Simulation summary

With SevenNet-l3i5 (machine-learned potential), we obtain for Sr3PbH2 in Cmcm (remark: doubtful: it relaxed to a cell whose proportions differ from the given one's by over 8%) a lowest q = 0 optical phonon frequency ν_opt (minus sign if imaginary) of 36.68 1/cm.
Calculations on HfFe4Zr in F-43m (-2% uniaxial strain along [001]) with PBEsol yield a net magnetic moment μ of 0.96 μ_B/atom.
Calculations on Na2SrBe2F8 in R-3m with optPBE-vdW (remark: doubtful: it includes the strain energy of another functional's geometry) yield an E_form of -3.48 eV per atom.
Calculations on Ca2Rh in Fm-3m with HISS yield an electronic DOS in a window of about ±0.2 eV centered on the Fermi energy of 0.585 states/eV per atom and a mean carrier speed at the Fermi energy of 5.446 10⁵ m/s.
Calculations on C4H3N3 in Pc (+1.5% uniaxial strain along [001]) with r²SCAN+D3(BJ) (remark: doubtful) yield an effective mass of electrons of 3.37 mₑ.
Calculations on Mg2Ta2Sc in I4/mmm with optPBE-vdW yield an E_form of 0.19 eV per atom.
With LDA, we obtain for Sc2FeGa4Sn2 in I4/mmm (+1.5% biaxial strain in the (001) plane, other dimensions held) a total energy per atom referenced to zero strain of 5.420 meV atom⁻¹ and a mean in-plane stress (negative in compression) of 3.074 GPa.
With PET-OMAD-S (machine-learned potential), we obtain for NaLiLuSbS4 in P2/m an E_form of -1.20 eV per atom.